Crystal, System, Functional, Remark, Result
AlN, sheet, GGA-PBEsol, -, mean 2D Young's modulus 112.5 N/m
InGaSe2, sheet, GGA-PBEsol, -, mean 2D Young's modulus 58.70 N/m; mixing energy relative to isostructural InSe and GaSe sheets 11.75 meV atom⁻¹
HfSe2, sheet, GGA-PBEsol, -, mean 2D Young's modulus 70.42 N/m
MoSe2, sheet, GGA-PBE, -, mean 2D Young's modulus 103.7 N/m
ordered Ga0.5Al0.5Te, sheet, r²SCAN, -, mean 2D Young's modulus 62.95 N/m
MgBr2, sheet, PET-MAD-S 1.6 (machine-learned potential), -, mean 2D Young's modulus 34.22 N/m
ordered AlSe0.5S0.5, sheet, GGA-PBE, -, mean 2D Young's modulus 73.32 N/m
SiC, sheet, PET-MAD-S 1.6 (machine-learned potential), -, mean 2D Young's modulus 158.3 N/m
Si3C5, sheet, GGA-PBE, doubtful, mean 2D Young's modulus 183.2 N/m
ordered GaS0.5Se0.5, sheet, GGA-PBEsol, -, mean 2D Young's modulus 77.08 N/m
AlB2N3, sheet, GGA-PBEsol, -, mean 2D Young's modulus 184.9 N/m
InSe, sheet, r²SCAN, -, mean 2D Young's modulus 53.08 N/m